Simulation summary

[PBE0-D3(BJ)] gas-phase reaction MgBr2 → MgBr + Br: Mg-Br bond distance to the departing ligand in the reactant complex = 2.314 Å, total Wiberg-Mayer bond order to the leaving ligand = 0.43, relaxed stretching force constant of the bond being broken = 178 N/m, Σq_Bader over the atoms of the leaving ligand, reactant state = -0.83 e, De (frozen fragment geometries) = 405 kJ mol⁻¹